DFT results

formula  symmetry  system  theory  remark  result
CdZn3Te4  R3m  +4.5% uniaxial strain along [11-20], other dimensions held  GW (G0W0@r²SCAN)  -  theoretical band gap 1.9 eV
CaMg2P2  P-3m1  -  B3PW91  -  theoretical band gap 2.5 eV
Al2InP3  P6_322  -3.6% (10-10) biaxial strain, out-of-plane dimension fixed  GFN1-xTB (tight binding)  -  energy relative to the unstrained cell 31.46 meV/atom; mean in-plane stress, positive in tension -8.445 GPa
ScNi4Sb  F-43m  -  DFT-LDA  doubtful: the average over energy may be far from the value at the Fermi level itself, and can even change the other way  density of states within about 0.2 eV of the Fermi level 1.000 states/eV per atom
Rb2CaThTe4  P2/m  -  DFT (r2SCAN)  -  mean distance from the Te site to its 3 nearest neighbours 3.192 Å
Na4Cl3Br  Pm-3m  -  DFT (r2SCAN)  -  density 2.491 g/cm³; mean distance to the nearest neighbour 2.851 Å; lattice constant a 5.702 Å; mean distance from Na to its 6 nearest neighbours 2.851 Å
LaAgCdSb2  P3m1  P = 4 GPa  DFT (r2SCAN)  -  theoretical smallest direct gap 0.948 eV
SrPtAgGe2  F222  -  hybrid DFT (HSE06)  -  volume 21 Å³ per atom